Computed values

Mo2PtRh [I4/mmm] was studied in PBEsol, where its compression modulus equals 302 GPa. Pb2CdS2Se [Cm] was studied in SevenNet-l3i5 (machine-learned potential), where its volume per atom equals 27.4 Å³/atom. Within HSE06, CoSnCl5F [P1] (at 0.5 GPa) is found to have a softest optical mode frequency at q = 0 (negative if unstable) of 82.35 cm⁻¹. Within LDA, ordered Mg0.5Hg0.5S [R-3m] is found to have a hole effective mass mh* harmonically averaged over directions of 0.720 m0, a stiffness matrix element C11 of 64.21 GPa, a stiffness matrix element C12 of 39.69 GPa, a stiffness matrix element C13 of 44.53 GPa and a stiffness matrix element C33 of 246.7 GPa. Within SOGGA, CuIn2Sn2 [Fmm2] is found to have an electronic density of states near the Fermi level (within about 0.4 eV) of 0.453 states/eV per atom. Within r2SCAN, Sn2Si3C4Ge [R3m] (at 6 GPa) is found to have a volume per atom of 13.9 Å³/atom. In2PAs [I-42d] was studied in r2SCAN, where its lattice constant a equals 6.007 Å, its c lattice constant equals 12.01 Å, its density ρ equals 5.144 g/cm^3 and its average nearest-neighbor distance equals 2.583 Å. ordered Zr0.5Ti0.5N [Pmmn] was studied in v2-sregTM, where its electronic density of states near the Fermi level (within about 0.2 eV) equals 0.388 states/eV per atom.